Computed values

[rVV10] Sn3ZnO4 (#99): calculated minimum direct energy gap = 1.630 eV